VASP (RPBE) predicts that Pd on Pt(111) at +2% strain and 50 °C has a lowest exchange energy E$_{ex}$ with the second layer of -0.04 eV, an energy change upon adsorption of CO of -1.55 eV, an atop M–CO stretch frequency of 450 cm-1 and a ν_C–O (on-top CO) of 2062 cm-1. r²SCAN+U predicts that Sr$_{2}$MnFeO$_{6}$ [P4/mmm, #123] has a ρ$_{calc}$ of 5.65 g cm⁻³, a ΔE vs. competing phases of 25 meV/atom and a Fermi-level density of states of 0.14 per eV per atom.